Simulation summary

When the dissociation step *RuH(PF₃) → *RuH + *PF₃ on the (110) facet of RuAl terminated by both Al and Ru is calculated with rev-vdW-DF2 (remark: the saddle has no imaginary mode on a rigid slab), the Ru-F distance in the transition state (breaking bond) is 3.02 Å, the net Bader charge on the adsorbate in the transition state is -0.72 e and the zero-point correction to the forward barrier is -0.01 eV.